compound & symmetry & system & theory & remark & result \\
\hline
CsCl-type FeTi & - & - & GGA-PBEsol & without LO-TO splitting & highest Γ-point phonon frequency 251 cm⁻¹ \\
beta-cristobalite O2Si & #122 & -0.5% biaxial strain in the (001) plane & PET-OMAD-S (machine-learned potential) & - & E_strained − E_unstrained 0.088 meV atom⁻¹; mean in-plane normal stress in the tension-positive convention -0.184 GPa \\
CuIInP & #24 & +3% biaxial strain in the (100) plane & GGA-PBEsol & - & computed direct band gap 0.364 eV \\
Ce2STe & #123 & +0.5% biaxial strain in the (100) plane & GGA-PBEsol & - & ⟨vF⟩ 0.988 10⁵ m/s; largest local spin magnetic moment μ_spin 0.696 μ_B; E_strained − E_unstrained 0.586 meV atom⁻¹; mean in-plane normal stress in the tension-positive convention 0.645 GPa \\
H2NbO6Ta & #146 & - & revPBE & - & electron band mass 0.60 m_0 \\
Br2Ca4NSb & #119 & - & PET-OMAD-S (machine-learned potential) & - & E_f -1.4 eV/atom \\
WS3 & P6/mmm & - & GGA-PBEsol & - & c33 217.0 GPa; c44 18.29 GPa \\
GeSi & #187 & -1.5% biaxial strain in the (10-10) plane & MACE-MPA-0 (machine-learned potential) & - & volume per atom 21 Å³/atom \\